Calculated properties

Q: What does DFT (PBEsol) give for a (100)-oriented tetragonal SrRuRhP2 surface [I-4m2] (3.9 Å thick film)?
A: The work function is 4.5 eV.

Q: What does hybrid DFT (HSE06) give for trigonal SrNa2Se2 [P-3m1]?
A: The computed band gap is 3.4 eV.

Task: estimate the rev-vdW-DF2 result for a (101)-oriented tetragonal Ti4NbGe3 surface [I4/mcm] (11.3 Å thick film).
Answer: work function 3.9 eV

Task: estimate the hybrid DFT (HSE06) result for a (100)-oriented tetragonal Li2AgAsS4 surface [I-42m] (5.5 Å thick film).
Answer: mean distance to the nearest neighbour 2.229 Å, distance between the film's outermost nuclei 5.359 Å and shortest distance between two atoms 2.104 Å

Q: What does MS-PBEl give for DyCu2Si2 [I4/mmm]?
A: The density of states within about 0.2 eV of the Fermi level is 0.593 states/eV per atom, the spin polarisation near the Fermi level is -56.89 % and the largest spin moment on one atom is 4.618 μB.
In the lab, DyCu2Si2 (I4/mmm) shows an ordered moment of 8.3 μB (for Dy).

Q: What does DFT-LDA give for a (001)-oriented orthorhombic manganese monoboride surface [Cmcm] (4.4 Å thick film)?
A: The net moment is 1.1 μB/atom.

Q: What does HSE06@PBE give for a sheet of monoclinic In3GaSe2S2 [Pm] (layer number N = 1)?
A: The computed band gap is 2.4 eV.

Q: What does SevenNet-0 (machine-learned potential) give for a (100)-oriented tetragonal FePtCu2 surface [I-4m2] (5.5 Å thick film)?
A: The surface energy is 1.7 J/m2.

Q: What does DFT (PBEsol) give for a F_{O} center in rhombohedral HfZr3O [R-3m] (site fraction 1/7)?
A: The density of states within about 0.4 eV of the Fermi level is 0.851 states/eV per atom.

Task: estimate the DFT (r2SCAN) result for the (100) surface of BaCaSi [Pnma] (16.9 Å film) (remark: doubtful: the gap is so narrow that the bands may be crossed or inverted).
Answer: computed band gap 0.1 eV

Q: What does revTPSS give for LaAu4Sb [F-43m] (remark: doubtful)?
A: The density of states within about 0.4 eV of the Fermi level is 0.348 states/eV per atom.

Task: estimate the DFT-LDA result for a v_{Hg}^{0} center in tetragonal mercury sulfide [P42/mnm] (32-atom cell, Hg-rich growth conditions) (remark: doubtful: it includes the strain energy of another functional's geometry).
Answer: defect formation energy 2.8 eV

Q: What does DFT (PBEsol) give for a Hg_{Ga} center in cubic Zr6GaBi [Pm-3] (site fraction 1/4)?
A: The density of states within about 0.4 eV of the Fermi level is 1.174 states/eV per atom.

Task: estimate the hybrid DFT (HSE06) result for a v_{Zn}^{0} center in tetragonal MgLa4Zn [P4/mmm] (24-atom simulation cell, with respect to the elemental phases) (remark: doubtful: it includes the strain energy of another functional's geometry).
Answer: defect formation energy 1.2 eV

Task: estimate the HSE12 result for a (100)-oriented tetragonal IrCuZnGa surface [I-4m2] (5.7 Å thick film).
Answer: computed band gap 0.0 eV

Task: estimate the hybrid DFT (HSE06) result for a H_{i}^{0} center in orthorhombic RbTl3I4 [Cmmm] (32-atom simulation cell, with respect to the elemental phases) (remark: doubtful: it includes the strain energy of another functional's geometry).
Answer: defect formation energy 2.3 eV

Task: estimate the hybrid DFT (HSE06) result for tetragonal Ti8Co5Ir3 [I4/mmm].
Answer: net moment 0.5 μB/atom

Q: What does DFT (r2SCAN) give for La2Pd3TiSn4 [C222]?
A: The lattice constant a is 6.318 Å, the lattice constant b is 6.326 Å and the lattice constant c is 11.56 Å.

Q: What does PET-OMat-S (machine-learned potential) give for a (10-10)-oriented hexagonal Ca2Au3Zn6 surface [P-62m] (13.2 Å thick film)?
A: The surface energy is 0.7 J/m2.

Task: estimate the PBE0 result for tetragonal tribarium silicate [I4/mcm].
Answer: computed widest gap near the Fermi level 5.730 eV and computed gap between filled and empty levels 5.730 eV

Task: estimate the DFT (PBEsol) result for Ti7Rh [Immm].
Answer: density of states within about 0.2 eV of the Fermi level 1.400 states/eV per atom

Q: What does DFT (PBEsol) give for A15 Nb3Ga?
A: The density of states within about 0.4 eV of the Fermi level is 1.270 states/eV per atom.

Q: What does HISS give for In substituting for Al in Hf3Rh2Al3 [P-62m] (1 in 9)?
A: The density of states within about 0.4 eV of the Fermi level is 0.343 states/eV per atom.

Task: estimate the DFT (r2SCAN) result for a (010)-oriented orthorhombic BaBi2O6 surface [Fddd] (4.0 Å thick film).
Answer: ionization energy 7.0 eV